Calculated properties

| formula | symmetry | case | theory | remark | result | measured |
|---|---|---|---|---|---|---|
| Ru | Fm-3m | - | GGA-PBEsol | - | unit-cell parameter a 3.768 angstrom; crystal density 12.55 g cm⁻³; mean nearest-neighbor separation 2.664 angstrom; min. internuclear distance 2.664 angstrom | Ru (P63/mmc): density = 12.2 g/cm³ (at STP) |
| BaSrZrTiO6 | F-43m | - | PBE+U | - | volume 14 A^3/atom | - |
| R-Nb<sub>2</sub>O<sub>5</sub> | #12 | (100) surface, thickness t = 6.4 Å | DFT-LDA | doubtful: it includes the strain energy of another functional's geometry | surface energy γ 1.0 J m-2 | - |
| InAlN<sub>2</sub> | #156 | (11-20) surface, thickness t = 9.9 Å | PBE0@PBE | - | theoretical band gap 2.8 eV | Al0.5In0.5N (alloy, wurtzite, P63mc): optical gap = 2.56 eV (film, sputtered on sapphire, degenerate n-type 10^20-10^21 cm-3, Burstein-Moss shifted) |
| HfZrS4 | C2/m | sheet, 1 layer | GGA-PBEsol | - | CBM depth below vacuum 5.6 eV | - |
| HfTi<sub>2</sub> | #12 | (100) surface, thickness t = 9.7 Å | GGA-PBEsol | - | surface energy γ 1.8 J m-2 | - |
| Sb2Te3 | R-3m | sheet, 2 layers | DFT-LDA | - | CBM depth below vacuum 4.3 eV | - |
| Ni<sub>2</sub>Au<sub>3</sub>Al<sub>3</sub> | #99 | (110) surface, thickness t = 4.6 Å | GGA-PBEsol | - | surface energy γ 1.1 J m-2 | - |